First-principles data

- Nb3BaO6 (#8), neutral vacant O site, 30-site supercell, all Δμ = 0 relative to the elemental phases: PBE (remark: doubtful: it includes the strain energy of another functional's geometry) E_f 4.99 eV
- AlW2N (#194), neutral vacant Al site, 32-site supercell, all Δμ = 0 relative to the elemental phases: PBEsol E_f 1.89 eV